Calculated properties

At the MACE-MPA-0 (machine-learned potential) level, MnBaS2O8 (#148) shows a compression modulus of 49 GPa.